We ran r2SCAN+U on Mo5AlO9 in P-3, no. 147 and found that its calculated band gap is 3.46 eV.